First-principles data

[HSE06+D3(BJ)] hafnium vanadium tin selenide (Hf2VSnSe8) [P2/m] (remark: not the ground state; doubtful: it includes the strain energy of another functional's geometry): E_form = -1.02 eV/atom
[r²SCAN+rVV10] Bi3GaS3Se3 [Pm]: E_form = -0.47 eV/atom